Formula & Symmetry & Method & Elastic constant C44 [GPa] & Poisson's ratio (Hill average) & Vickers hardness (empirical estimate) [GPa] & Longitudinal speed of sound in a polycrystal [km/s] & Transverse speed of sound in a polycrystal [km/s] & Elastic Debye temperature [K] \\
\hline
trigonal Ga$_3$Al$_2$BAs$_6$ & P3m1 & DFT-LDA & 41.02 & 0.269 & 6.746 & 5.425 & 3.052 & 367.2 \\